Simulation summary

Li4CuAsF3 in P6/mmm
functional: LDA
density of states within about 0.2 eV of the Fermi level: 0.438 states/eV per atom

PtPd5Si3 in Amm2, +2.25% uniaxial strain along [001]
functional: PBEsol
density of states within about 0.2 eV of the Fermi level: 0.203 states/eV per atom

Sc2ZnSi in P4/mmm, at 4.5 GPa
functional: r²SCAN
density of states within about 0.2 eV of the Fermi level: 0.567 states/eV per atom
mean Fermi velocity: 3.235 10⁵ m/s

ordered W0.5Mo0.5 in C2/m, +0.5% uniaxial strain along [010]
functional: PBEsol
density of states within about 0.2 eV of the Fermi level: 0.542 states/eV per atom
energy relative to the unstrained cell: 0.425 meV/atom
uniaxial stress, positive in tension: 1.823 GPa

ordered Ta0.5Nb0.5Co3 in P4/mmm, +4.5% uniaxial strain along [001]
functional: PBEsol
density of states within about 0.2 eV of the Fermi level: 1.108 states/eV per atom
energy relative to the unstrained cell: 19.96 meV/atom
uniaxial stress, positive in tension: 12.14 GPa

SnSi4CGe4 in Cm, +0.8% biaxial strain in the (001) plane
functional: PBEsol
density of states within about 0.2 eV of the Fermi level: 0.081 states/eV per atom
energy relative to the unstrained cell: 1.254 meV/atom
mean in-plane stress, positive in tension: 1.315 GPa

Sn2HgSeTe2 in P-3m1, -0.5% biaxial strain in the (0001) plane
functional: WC
density of states within about 0.2 eV of the Fermi level: 0.360 states/eV per atom

YPt3B in Pm-3m, on the lattice of YRh3B
functional: SCAN
density of states within about 0.2 eV of the Fermi level: 0.504 states/eV per atom

CdIn in P-6m2
functional: r²SCAN
density of states within about 0.2 eV of the Fermi level: 0.405 states/eV per atom
mean Fermi velocity: 13.93 10⁵ m/s

PtCdSeTe in P4/mmm
functional: SCAN
density of states within about 0.2 eV of the Fermi level: 0.334 states/eV per atom
mean Fermi velocity: 10.14 10⁵ m/s

Pb2AsTaO6 in P4/mmm, at 8 GPa
functional: PBE
density of states within about 0.2 eV of the Fermi level: 0.071 states/eV per atom

Ti2NbN3 in Immm
functional: PBE
density of states within about 0.2 eV of the Fermi level: 0.428 states/eV per atom